{"compound": "V4Zn5", "space_group": "I4/mmm", "method": "rVV10", "electronic DOS in a window of about ±0.2 eV centered on the Fermi energy [states/eV per atom]": 0.685}
{"compound": "CaZnCl4", "system": "free-standing 2D crystal, biaxial in-plane strain ε = +3%", "method": "HSE06@PBE", "calculated bandgap [eV]": 5.2}